Simulation summary

TASK predicts that Mg2CdHgTe4 (space group P3m1) has a calculated band gap of 1.33 eV.

DFT-LDA predicts that Hg3Zn4S7 (space group I-4m2) has a formation energy of -0.61 eV/atom.

DFT (PBEsol) predicts that Sc4GeSe2P (space group P2/m) has a bulk modulus of 89 GPa.

r²SCAN+D3(BJ) predicts that MgZn5Te2Se4 (space group Cm) (remark: doubtful) has a mean electronic relative permittivity of 6.444 and a long-wavelength refractive index (mean over directions) of 2.539.